Simulation summary

Task: estimate the HSE06 result for CdSe (space group Pa-3, No. 205).
Answer: calculated least direct gap 0.84 eV and calculated band gap with spin-orbit coupling 0.72 eV
Measurements on CdSe (P63mc) find a band gap of 1.73 eV (bulk). Measurements on CdSe (α, P63mc) find a band gap of 1.74 eV (298 K).

Task: estimate the r²SCAN+rVV10 result for ZrBS (space group Cmcm, No. 63).
Answer: density 5.16 g/cm³, energy above competing phases 286 meV/atom, cohesive energy 6.27 eV/atom and states at Fermi level 0.26 per eV per atom

Task: estimate the r2SCAN result for TiVMo (space group P3m1, No. 156).
Answer: density 7.12 g/cm³, energy above competing phases 24 meV/atom, cohesive energy 5.07 eV/atom and states at Fermi level 0.86 per eV per atom

Q: What does r²SCAN+rVV10 give for ZnSnAsP (space group I212121)?
A: The density is 5.10 g/cm³, the energy above competing phases is 4 meV/atom and the cohesive energy is 3.18 eV/atom.

Q: What does BEEF-vdW, on RPBE's structures give for the (001) facet of Sm3Pd3Ga8 (space group Immm, No. 71)?
A: The adsorption energy of H by BEEF-vdW is -0.16 eV.

Task: estimate the r2SCAN result for Nb3MoN6 (space group P2_1/m, No. 11).
Answer: formation energy -0.98 eV/atom

Q: What does r2SCAN give for HoBeSi (space group P-6m2, No. 187)?
A: The formation energy is -0.70 eV/atom.

Task: estimate the HSE06 result for TlSc23Se24S24 (space group P1).
Answer: calculated band gap with spin-orbit coupling 1.34 eV

Task: estimate the r2SCAN result for the (210) facet of RhIrP (space group F-43m, No. 216).
Answer: surface energy 2.16 J/m2

Task: estimate the r²SCAN+rVV10 result for K2Zn(N3)N (space group C2/m).
Answer: formation energy -0.13 eV/atom

Q: What does r2SCAN give for Pd2AlGe (space group P2_1/m, No. 11)?
A: The volume is 15.7 Å³/atom.

Task: estimate the HSE06 result for CdGa7Al7PbAs16 (space group C2).
Answer: energy above competing phases 28 meV/atom

Task: estimate the r2SCAN result for the (0001) facet of Cs4Rb8Cu12SbO4(AsO4)7 (space group R3m, No. 160).
Answer: surface energy 0.36 J/m2

Q: What does HSE06 give for Rh2(TeO3)3 (space group P6_3/m, No. 176)?
A: The calculated band gap is 3.00 eV.

Q: What does r2SCAN give for Sc2Mo6N9 (space group P6_3/mcm, No. 193)?
A: The formation energy is -0.99 eV/atom.

Q: What does PBEsol give for AgTa3V2O13 (space group R-3c)?
A: The calculated least direct gap is 2.17 eV.

Task: estimate the r2SCAN result for Y8As9S7 (space group Pm).
Answer: net magnetic moment 0.00 μB/atom

Q: What does r2SCAN give for Tl2SiF6 (space group P63mc)?
A: The shear modulus is 8 GPa and the Young's modulus is 22 GPa.

Task: estimate the HSE06 result for ordered In0.5Al0.5F2 (space group P4/mbm, No. 127).
Answer: calculated least direct gap 4.13 eV, calculated band gap with spin-orbit coupling 3.74 eV, density 4.25 g/cm³ and energy above competing phases 44 meV/atom

Task: estimate the r2SCAN result for CsSc3O5 (space group P-6m2).
Answer: share of the equilibrium shape on its main form of face 67 %, elongation of the equilibrium shape 1, sphericity of the equilibrium shape 0.69 and formation energy of a 5 nm particle -3.249 eV per atom

Q: What does r2SCAN give for Cu2CdSiSe4 (space group I-42m)?
A: The bulk modulus is 67 GPa.

Q: What does r2SCAN give for La2AlP3 (space group Pnma, No. 62)?
A: The density is 4.65 g/cm³ and the cohesive energy is 5.03 eV/atom.

Task: estimate the r²SCAN+U result for a neutral O vacancy in NiAl2O4 (space group P1) (O-rich).
Answer: formation energy 5.08 eV

Q: What does r2SCAN give for TcSn16Ge8Si7 (space group P-4, No. 81)?
A: The density is 5.13 g/cm³, the energy above competing phases is 224 meV/atom and the cohesive energy is 3.64 eV/atom.